Relaxed structures from a DFT study of interstitial H at the Si core of the 30° Shockley partial in SiC (F-43m)

They can include metastable forms and reference structures, such as a clean host or a free molecule. Learned potentials proposed many of the starting structures, and made any amorphous part.

The defect in the dipole's cell (C288HSi288, charge -3), relaxed in r2SCAN:
577
Lattice="16.4965 -15.1155 0.7512 15.6266 15.1155 -0.6638 0 0 12.3218" pbc="T T T"
C 9.608 7.229 -0.277
Si 20.341 5.34 -0.173
C 20.322 7.223 -0.175
Si 11.402 7.853 -0.193
Si 22.091 7.858 -0.228
C 11.425 9.745 -0.17
Si 13.27 2.823 -0.097
C 13.222 4.709 -0.15
C 18.572 4.712 -0.132
Si 15.001 5.334 -0.129
C 14.986 7.222 -0.137
Si 16.765 7.847 -0.132
C 16.771 9.735 -0.104
Si 13.217 10.369 -0.107
Si 18.547 10.359 -0.122
C 18.568 12.245 -0.068
Si 11.667 0.299 0.041
C 13.27 12.261 -0.033
Si 15.066 12.896 -0.014
C 9.973 -0.366 0.116
Si 9.99 -2.252 0.232
Si 20.626 -2.19 0.172
C 22.521 -5.334 0.311
C 24.326 -2.753 0.321
Si 8.253 -4.815 0.37
Si 24.314 -4.673 0.38
C 8.273 -2.994 0.365
C 6.462 -5.391 0.455
Si 4.706 -2.236 0.551
Si 26.166 -2.172 0.664
C 4.734 -0.34 0.661
Si 3.049 0.318 0.748
C 31.689 -0.323 0.85
Si 29.932 0.314 0.907
C 3.237 2.209 0.918
C 26.405 -0.316 1.012
Si 5.061 2.821 0.978
Si 26.527 2.897 1.146
C 5.1 4.712 1.059
C 26.552 4.773 1.172
Si 6.909 5.32 1.187
Si 8.71 7.873 1.237
C 7.367 -0.501 1.265
C 8.785 2.145 1.317
C 24.767 2.391 1.27
C 10.524 4.701 1.323
Si 22.995 5.387 1.287
C 22.982 7.258 1.297
Si 24.74 0.532 1.372
Si 10.569 2.808 1.382
Si 21.28 2.833 1.39
C 15.902 4.708 1.419
C 21.236 4.724 1.358
Si 12.315 5.33 1.376
Si 17.678 5.333 1.409
C 12.303 7.223 1.361
C 17.657 7.221 1.403
Si 14.092 7.847 1.402
Si 19.432 7.845 1.376
C 14.105 9.739 1.432
C 19.43 9.728 1.4
Si 15.89 10.366 1.448
C 23.084 -0.322 1.466
Si 19.599 0.313 1.54
C 14.178 2.193 1.466
C 19.517 2.202 1.454
Si 15.952 2.819 1.465
C 15.934 12.257 1.513
Si 17.719 12.892 1.5
C 12.524 -0.327 1.618
C 17.841 -0.321 1.576
Si 9.005 0.269 1.572
Si 14.281 0.306 1.579
C 14.403 -12.904 1.697
Si 16.184 -12.273 1.676
C 16.232 -10.384 1.735
Si 18.019 -9.755 1.745
Si 16.223 -4.721 1.74
C 16.172 -2.837 1.687
Si 12.613 -2.211 1.708
Si 17.943 -2.206 1.679
Si 12.693 -9.734 1.784
C 12.694 -7.854 1.801
C 18.033 -7.867 1.767
Si 14.468 -7.23 1.769
Si 19.823 -7.239 1.8
C 19.811 -5.351 1.778
C 14.447 -5.348 1.756
Si 10.891 -4.734 1.82
Si 21.6 -4.713 1.824
C 10.855 -2.854 1.784
C 21.556 -2.828 1.755
Si 7.361 -2.303 1.845
Si 23.335 -2.154 1.771
C 23.416 -7.886 1.916
Si 9.136 -7.247 1.9
C 9.124 -5.378 1.913
C 25.22 -5.331 1.959
Si 5.576 -4.765 2.011
C 5.589 -2.893 2.04
Si 27.026 -4.732 2.114
Si 5.798 0.274 2.118
C 27.071 -2.847 2.199
Si 28.884 -2.216 2.271
C 2.191 -0.328 2.282
Si 0.443 0.313 2.334
C 29.053 -0.324 2.435
Si 27.31 0.313 2.527
C 5.988 2.152 2.51
C 27.387 2.222 2.654
Si 25.66 5.384 2.733
Si 7.817 2.747 2.781
Si 23.902 2.939 2.827
C 7.813 4.664 2.761
C 23.875 4.802 2.816
Si 9.605 5.322 2.836
C 9.608 7.228 2.804
C 22.17 2.223 2.93
C 13.218 4.706 2.931
C 18.573 4.713 2.947
Si 20.343 5.343 2.906
C 14.987 7.222 2.944
C 20.323 7.228 2.905
Si 16.767 7.848 2.948
Si 11.401 7.853 2.889
Si 22.094 7.866 2.853
C 11.422 9.747 2.914
Si 22.244 0.326 3.019
C 11.481 2.183 2.963
C 16.855 2.196 3.015
Si 13.263 2.818 2.985
Si 18.619 2.827 2.989
Si 14.999 5.333 2.952
C 16.777 9.738 2.976
Si 13.214 10.37 2.976
Si 18.557 10.364 2.958
C 18.6 12.256 3.011
C 15.189 -0.323 3.123
C 20.492 -0.31 3.102
Si 11.584 0.302 3.133
Si 16.942 0.309 3.101
C 13.262 12.26 3.053
Si 15.056 12.895 3.07
C 17.06 -12.906 3.207
Si 18.856 -12.275 3.217
C 13.511 -2.843 3.247
C 18.855 -2.834 3.243
Si 15.271 -2.206 3.215
C 9.79 -0.345 3.216
Si 13.529 -12.268 3.26
C 13.57 -10.377 3.308
C 18.906 -10.386 3.286
Si 20.703 -9.761 3.34
Si 15.347 -9.749 3.285
C 15.356 -7.863 3.306
Si 17.136 -7.233 3.304
C 11.786 -5.359 3.345
C 17.122 -5.35 3.288
Si 13.553 -4.722 3.297
Si 18.902 -4.718 3.301
Si 9.946 -2.219 3.317
Si 20.63 -2.192 3.254
C 10.032 -7.865 3.413
C 20.722 -7.868 3.355
Si 11.803 -7.235 3.354
Si 22.516 -7.235 3.428
C 22.522 -5.331 3.392
C 24.331 -2.751 3.402
C 6.454 -5.373 3.537
Si 8.218 -4.735 3.456
Si 24.315 -4.672 3.461
C 8.178 -2.817 3.457
Si 4.767 -2.244 3.627
Si 26.174 -2.181 3.732
C 4.947 -0.351 3.718
Si 3.147 0.302 3.812
C 31.662 -0.325 3.94
Si 24.764 0.531 3.873
Si 29.912 0.315 3.999
C 3.261 2.197 3.992
C 26.413 -0.316 4.053
Si 5.076 2.81 4.052
C 5.106 4.707 4.132
Si 26.535 2.896 4.226
C 24.785 2.339 4.343
C 26.551 4.77 4.253
Si 6.911 5.319 4.263
Si 8.71 7.873 4.317
C 8.75 2.126 4.417
C 10.517 4.692 4.406
C 21.233 4.727 4.438
Si 22.993 5.387 4.371
C 12.302 7.22 4.442
C 22.981 7.258 4.376
C 14.18 2.193 4.544
C 19.512 2.203 4.534
Si 10.555 2.794 4.47
Si 15.953 2.819 4.543
Si 21.272 2.838 4.472
C 15.902 4.708 4.499
Si 12.312 5.325 4.457
Si 17.677 5.332 4.488
C 17.656 7.22 4.483
Si 14.091 7.845 4.482
Si 19.431 7.844 4.457
C 14.106 9.737 4.511
C 19.427 9.726 4.484
Si 15.891 10.365 4.527
C 23.198 -0.276 4.578
Si 14.283 0.305 4.64
Si 19.594 0.314 4.625
C 15.936 12.256 4.588
Si 17.722 12.893 4.572
C 12.529 -0.33 4.665
C 17.837 -0.32 4.658
C 14.399 -12.903 4.782
Si 16.18 -12.271 4.759
C 16.231 -10.382 4.817
Si 18.018 -9.751 4.827
C 18.034 -7.863 4.848
C 14.447 -5.349 4.839
Si 16.223 -4.721 4.822
C 10.856 -2.859 4.839
C 16.172 -2.837 4.77
C 21.573 -2.811 4.835
Si 12.613 -2.215 4.775
Si 17.943 -2.206 4.761
Si 8.933 0.261 4.824
Si 12.693 -9.736 4.865
C 12.693 -7.855 4.884
Si 14.468 -7.231 4.851
Si 19.824 -7.235 4.881
C 19.816 -5.344 4.86
Si 10.892 -4.738 4.887
Si 21.607 -4.704 4.904
Si 23.364 -2.135 4.863
C 23.417 -7.887 4.994
Si 9.136 -7.251 4.961
C 9.125 -5.383 4.959
C 25.218 -5.331 5.041
Si 5.572 -4.77 5.103
Si 7.338 -2.296 5.106
Si 27.022 -4.726 5.197
C 5.576 -2.902 5.153
C 27.058 -2.833 5.285
C 2.203 -0.326 5.327
Si 28.871 -2.209 5.356
Si 0.451 0.313 5.391
Si 5.721 0.291 5.372
C 28.999 -0.315 5.525
Si 27.228 0.334 5.615
C 5.955 2.176 5.608
C 7.339 -0.49 5.684
C 27.377 2.229 5.738
C 7.807 4.673 5.843
Si 25.653 5.383 5.813
Si 7.798 2.762 5.872
Si 23.901 2.895 5.889
C 23.878 4.776 5.888
Si 9.603 5.324 5.917
C 9.608 7.229 5.884
Si 22.091 7.859 5.932
C 11.498 2.183 6.042
C 22.161 2.223 6.005
C 13.222 4.709 6.012
C 18.57 4.712 6.028
Si 15.001 5.334 6.032
Si 20.339 5.342 5.987
C 14.987 7.222 6.024
C 20.321 7.224 5.985
Si 16.765 7.846 6.029
Si 11.401 7.855 5.968
C 11.423 9.749 5.991
Si 18.547 10.358 6.039
Si 22.267 0.337 6.084
C 16.85 2.195 6.095
Si 13.27 2.823 6.064
Si 18.614 2.826 6.069
C 16.772 9.734 6.057
Si 13.216 10.371 6.054
C 18.569 12.245 6.093
C 13.266 12.262 6.128
Si 15.063 12.896 6.147
C 15.17 -0.323 6.203
C 20.503 -0.304 6.168
Si 11.667 0.299 6.201
Si 16.93 0.308 6.18
C 17.064 -12.907 6.282
Si 13.523 -12.27 6.343
Si 18.86 -12.276 6.292
C 13.5 -2.839 6.328
C 18.857 -2.833 6.321
Si 15.263 -2.206 6.295
Si 20.632 -2.186 6.331
C 9.973 -0.366 6.277
C 13.567 -10.379 6.39
C 18.908 -10.387 6.361
Si 15.345 -9.75 6.367
Si 20.705 -9.766 6.417
C 15.356 -7.864 6.387
C 20.723 -7.871 6.434
Si 11.797 -7.232 6.435
Si 17.136 -7.234 6.385
C 11.776 -5.353 6.427
C 17.123 -5.35 6.369
Si 13.547 -4.72 6.378
Si 18.903 -4.717 6.382
Si 9.99 -2.252 6.393
C 10.022 -7.854 6.494
Si 22.515 -7.238 6.507
C 22.52 -5.334 6.473
Si 8.253 -4.815 6.531
Si 24.312 -4.677 6.543
C 8.273 -2.994 6.526
C 24.321 -2.761 6.488
C 6.462 -5.391 6.616
Si 4.706 -2.236 6.712
Si 26.143 -2.166 6.819
C 4.735 -0.34 6.823
Si 3.05 0.318 6.909
C 31.68 -0.323 7.01
C 26.297 -0.284 7.134
Si 29.918 0.315 7.066
C 3.238 2.208 7.079
Si 5.061 2.821 7.139
C 5.1 4.712 7.22
Si 26.515 2.889 7.301
C 26.543 4.764 7.333
Si 6.909 5.32 7.348
C 7.368 -0.501 7.426
C 24.749 2.345 7.414
Si 22.992 5.386 7.443
Si 8.71 7.872 7.398
C 8.785 2.145 7.478
Si 10.569 2.808 7.543
Si 21.27 2.838 7.55
C 10.524 4.701 7.484
C 21.232 4.726 7.518
Si 12.315 5.33 7.536
C 12.303 7.224 7.522
C 22.981 7.257 7.454
Si 19.432 7.845 7.537
C 23.085 -0.312 7.631
C 14.178 2.193 7.627
C 19.51 2.203 7.612
Si 15.952 2.819 7.626
C 15.902 4.708 7.58
Si 17.677 5.333 7.57
C 17.657 7.22 7.564
Si 14.092 7.847 7.562
C 14.105 9.74 7.592
C 19.43 9.728 7.561
Si 15.891 10.365 7.608
C 17.834 -0.321 7.73
Si 9.005 0.269 7.733
Si 14.28 0.305 7.738
Si 19.589 0.314 7.693
C 15.934 12.257 7.672
Si 17.719 12.892 7.661
Si 16.183 -12.274 7.838
C 16.17 -2.838 7.847
Si 17.941 -2.207 7.838
C 12.523 -0.327 7.779
Si 24.719 0.53 7.824
C 14.401 -12.904 7.86
C 16.231 -10.384 7.896
Si 18.019 -9.755 7.907
Si 12.688 -9.739 7.945
C 18.033 -7.867 7.928
Si 14.466 -7.233 7.93
C 14.446 -5.35 7.917
C 19.811 -5.35 7.94
Si 16.222 -4.722 7.9
C 10.855 -2.854 7.945
C 21.554 -2.825 7.918
Si 12.613 -2.212 7.869
Si 23.332 -2.156 7.938
C 12.69 -7.858 7.962
Si 19.822 -7.239 7.962
Si 10.89 -4.735 7.981
Si 21.599 -4.712 7.986
Si 7.361 -2.303 8.006
C 23.416 -7.887 8.077
Si 9.135 -7.249 8.06
C 9.124 -5.379 8.074
C 25.219 -5.333 8.121
Si 5.576 -4.765 8.171
C 5.589 -2.893 8.201
Si 27.023 -4.726 8.273
Si 5.799 0.274 8.279
C 27.062 -2.833 8.355
Si 28.876 -2.215 8.429
C 2.19 -0.328 8.441
Si 0.441 0.313 8.492
C 29.022 -0.321 8.587
Si 27.275 0.321 8.684
C 5.988 2.152 8.671
C 27.375 2.225 8.812
Si 7.817 2.747 8.942
C 7.813 4.664 8.922
Si 25.656 5.383 8.895
Si 23.885 2.945 8.972
C 23.87 4.805 8.97
Si 9.605 5.322 8.997
C 9.608 7.228 8.965
Si 11.401 7.855 9.049
Si 22.094 7.866 9.012
C 11.481 2.183 9.125
C 22.156 2.219 9.085
Si 13.263 2.818 9.146
C 13.219 4.706 9.092
C 18.573 4.713 9.108
Si 15 5.333 9.113
Si 20.342 5.343 9.068
C 14.987 7.222 9.104
C 20.323 7.228 9.066
Si 16.767 7.848 9.109
C 11.421 9.75 9.071
C 16.777 9.738 9.136
Si 13.213 10.371 9.134
Si 18.557 10.364 9.119
Si 22.2 0.317 9.164
C 16.854 2.195 9.176
Si 18.617 2.826 9.15
C 13.261 12.262 9.209
C 18.6 12.256 9.171
Si 15.055 12.896 9.227
C 15.187 -0.324 9.283
C 20.458 -0.312 9.252
Si 11.585 0.302 9.294
Si 16.939 0.308 9.26
C 17.06 -12.906 9.367
Si 13.522 -12.269 9.419
Si 18.855 -12.275 9.378
C 18.906 -10.387 9.447
Si 15.344 -9.751 9.446
C 17.119 -5.352 9.449
C 13.51 -2.843 9.408
C 18.848 -2.838 9.403
Si 15.27 -2.207 9.376
Si 20.619 -2.194 9.416
C 9.79 -0.345 9.377
C 13.566 -10.378 9.469
Si 20.702 -9.762 9.501
C 15.354 -7.865 9.467
C 20.721 -7.869 9.516
Si 11.801 -7.236 9.515
Si 17.134 -7.235 9.465
C 11.785 -5.36 9.506
Si 13.552 -4.723 9.458
Si 18.898 -4.721 9.463
Si 9.946 -2.219 9.478
C 10.03 -7.866 9.574
Si 22.515 -7.237 9.589
C 22.52 -5.333 9.553
Si 8.218 -4.735 9.617
Si 24.314 -4.676 9.622
C 8.179 -2.817 9.618
C 24.328 -2.757 9.562
C 6.454 -5.373 9.697
Si 4.768 -2.244 9.788
Si 26.17 -2.179 9.902
C 4.946 -0.351 9.878
Si 3.147 0.302 9.971
C 31.658 -0.324 10.094
C 26.411 -0.319 10.232
Si 29.907 0.316 10.153
C 3.261 2.196 10.153
Si 5.076 2.81 10.212
Si 24.737 0.531 10.284
C 5.106 4.707 10.293
Si 26.525 2.898 10.385
C 26.55 4.772 10.415
Si 6.911 5.319 10.424
C 24.767 2.382 10.483
Si 22.991 5.39 10.531
C 22.98 7.259 10.535
Si 8.71 7.873 10.478
C 8.75 2.126 10.578
Si 10.555 2.794 10.631
Si 21.273 2.835 10.634
C 10.517 4.692 10.567
C 21.233 4.725 10.6
Si 12.312 5.325 10.617
C 12.301 7.22 10.601
C 17.656 7.219 10.645
Si 14.091 7.846 10.642
Si 19.432 7.843 10.619
C 19.427 9.726 10.645
C 23.098 -0.314 10.681
C 14.181 2.193 10.705
C 19.511 2.202 10.696
Si 15.954 2.819 10.705
C 15.902 4.708 10.66
Si 17.678 5.332 10.65
C 14.105 9.738 10.671
Si 15.891 10.365 10.687
C 15.935 12.257 10.747
Si 17.721 12.893 10.732
C 12.53 -0.33 10.827
C 17.829 -0.322 10.818
Si 14.284 0.305 10.802
Si 19.582 0.313 10.786
C 14.394 -12.903 10.939
Si 16.178 -12.272 10.918
C 16.169 -2.838 10.93
Si 12.613 -2.215 10.936
Si 17.939 -2.208 10.922
C 16.229 -10.383 10.977
Si 18.016 -9.753 10.987
Si 12.691 -9.735 11.026
C 12.692 -7.855 11.045
C 18.031 -7.865 11.009
Si 14.467 -7.231 11.012
Si 19.822 -7.238 11.042
C 14.446 -5.349 11
C 19.811 -5.35 11.02
Si 10.892 -4.738 11.048
Si 16.221 -4.722 10.983
C 10.856 -2.859 11
C 21.558 -2.824 10.997
Si 23.341 -2.146 11.011
Si 8.933 0.261 10.984
Si 9.136 -7.25 11.122
C 9.125 -5.382 11.119
Si 21.6 -4.711 11.066
C 23.417 -7.887 11.155
C 25.219 -5.332 11.201
Si 5.573 -4.771 11.264
C 5.576 -2.902 11.314
Si 7.338 -2.296 11.267
Si 27.024 -4.729 11.357
C 27.065 -2.84 11.446
Si 28.877 -2.211 11.515
C 2.203 -0.325 11.486
Si 0.45 0.313 11.548
Si 5.721 0.291 11.532
C 29.023 -0.317 11.683
C 7.339 -0.49 11.845
Si 27.261 0.322 11.786
C 5.955 2.176 11.769
C 27.373 2.225 11.897
H 24.71 0.538 12.033
Si 7.798 2.762 12.032
C 7.807 4.672 12.004
Si 25.655 5.388 11.976
Si 23.906 2.915 12.056
C 23.875 4.791 12.051
Si 9.603 5.324 12.078
Si 22.245 0.32 12.235
C 11.498 2.183 12.203
C 22.171 2.214 12.165
Si 18.617 2.825 12.232
C 20.485 -0.308 12.329
Si 16.932 0.308 12.345
C 16.852 2.195 12.258
C 17.063 -12.907 12.441
C 15.172 -0.322 12.367
Si 13.521 -12.27 12.502
Si 18.86 -12.276 12.452
C 13.568 -10.379 12.55
C 18.908 -10.387 12.522
Si 15.345 -9.751 12.527
C 15.356 -7.865 12.547
Si 17.135 -7.235 12.546
C 17.121 -5.351 12.53
Si 13.548 -4.719 12.539
Si 18.9 -4.719 12.543
C 13.5 -2.839 12.489
C 18.852 -2.836 12.483
Si 15.264 -2.206 12.457
Si 20.705 -9.766 12.577
C 20.723 -7.872 12.594
Si 11.798 -7.23 12.596
C 11.777 -5.352 12.588
C 10.023 -7.851 12.655
Si 22.516 -7.238 12.668
